First-principles data

## Zr(NMe2)4 adsorbed on fluorinated α-Al2O3(0001), with 15.3 bridging F per nm², not dissociated, surface concentration 0.73E14 cm-2
r2SCAN+rVV10 results
shortest nonbonded distance from adsorbate H to surface F: 2.47 Å
largest change in Zr-N bond length on adsorption: 0.014 Å